First-principles data

crystal  space group  case  functional  remark  formation energy [eV]
cotunnite-type CaH₂  No. 62  Va_H (q = 0) defect (11-fold site), 24-atom cell, Ca-rich growth conditions  revPBE  doubtful  0.35
γ-AlH₃  -  Cuᵢ (q = 0) defect, 48-atom cell, H-rich growth conditions  DFT-PBEsol  doubtful: it includes the strain energy of another functional's geometry  2.14
HfRuP  No. 157  Va_P (q = 0) defect (next to 6 Hf and 3 Ru), 27-atom cell, μi = μi(pure element)  DFT-r2SCAN  -  4.09
Cd2AsPSe6  -  neutral Cd vacancy (site 2 of 2) in a sheet, 30-atom cell, from the pure elements  DFT (LDA)  doubtful  2.62